Simulation summary

Cu₄MgCaSr₂As₄ [C2/m], on the lattice of Sr2CaMgCu4P4 by PBEsol => theoretical band gap 0.00 eV
WTiCSi [R3m] by MACE-MPA-0 (machine-learned potential) => elastic constant C44 62.19 GPa, Poisson's ratio (Hill average) 0.320, longitudinal speed of sound in a polycrystal 5.738 km/s, transverse speed of sound in a polycrystal 2.954 km/s, elastic Debye temperature 420.2 K
N2S7 [P-1] by r²SCAN+D3(BJ) => density 2.208 g/cm³, mean distance to the nearest neighbour 1.758 Å, lattice constant a 6.064 Å, lattice constant b 6.172 Å, lattice constant c 10.17 Å, mean distance from the N site to its 4 nearest neighbours 2.037 Å
SnGeSi₈ [Imm2] by PET-OMat-S (machine-learned potential) => volume 22.0 Å³/atom
ZnMgCaSi₂ [I4̄m2] by MACE-MPA-0 (machine-learned potential) => formation energy -0.31 eV/atom
MoNbTe₄ [P3̄m1], +2% biaxial strain in the (0001) plane by LDA => density of states within about 0.4 eV of the Fermi level 0.470 states/eV per atom
CuCo₂Ca₂O₅ [Amm2], +1% biaxial strain in the (001) plane by r2SCAN => volume 11.9 Å³/atom
HfSTe [F-43m] by HSE06 => Poisson's ratio (Hill average) 0.252, longitudinal speed of sound in a polycrystal 3.250 km/s, transverse speed of sound in a polycrystal 1.872 km/s, elastic Debye temperature 203.2 K
Wadsley–Roth WNb₁₂O₃₃, -1% biaxial strain in the (100) plane by SevenNet-0 (machine-learned potential) => energy relative to the unstrained cell 1.813 meV/atom, mean in-plane stress, positive in tension -1.990 GPa
cubic niobium-three-tin, +1% biaxial strain in the (001) plane by LAK => density of states within about 0.2 eV of the Fermi level 1.198 states/eV per atom
Mo₂ZnMgAs₄ [P3̄m1] by r2SCAN => density 6.797 g/cm³, mean distance to the nearest neighbour 2.593 Å, lattice constant a 3.578 Å, lattice constant c 12.80 Å, mean distance from the As site to its 6 nearest neighbours 2.615 Å
C₂₆H₁₆Te₂ [P2/c] by r²SCAN+D3(BJ) => formation energy 0.04 eV/atom